Q: What does r2SCAN give for tetragonal sodium scandium chloride Na2ScCl5 [P4/mmm, #123] (remark: without LO-TO splitting)?
A: The highest zone-center phonon is 384 cm-1.

Task: estimate the HSE06 result for monoclinic Ca2Cs4TeS3 [Cm, #8].
Answer: formation energy -1.51 eV/atom